Computed values

crystal, case, method, remark, initial-state ΔBE(Zn 1s) vs. the Zn mean in the defect-free film [eV], initial-state Zn 1s core-level binding energy shift relative to the same atom in the defect-free structure [eV]
amorphous gallium zinc oxide with an atomic Ga:Zn ratio of 1:1, "Zn atom (neighbours O at 1.91, 2.00 and 2.05 Å; H at 1.62 Å; nearest metal Zn at 2.82 Å; 1.62 Å from the defect) at an O vacancy holding two H (charge 0; as two H on metals; the missing O was bonded to 2 Ga and 1 Zn; nearest metals Ga at 1.7 Å, Ga at 2.0 Å, Zn at 2.4 Å, Zn at 3.0 Å and Zn at 3.3 Å)", r2SCAN, not checked against measurements; a learned potential made the glass; with the core hole its sign may differ, 0.51, 0.41